Calculated properties

substitutional Cl on a Cu site at the metastable Al-terminated θ-CuAl2(001)/N-terminated WC-type TaN(0001) coincidence interface, substituting on the most open Cu site, one solute atom per 1.08 nm², matched at 3:15 surface cells, rotated by 15°, TaN strained by 0.1% and -3.7%
functional: DFT (r2SCAN)
remark: not checked against measurements; an idealized interface, with no sites tried inside the TaN; the clean interface may be only metastable; a lower structure may exist; the solute relaxes over 1 Å off that site
segregation energy from its most stable form, off the lattice sites beside an empty Cu site, in bulk CuAl2 (negative if bound): -2.61 eV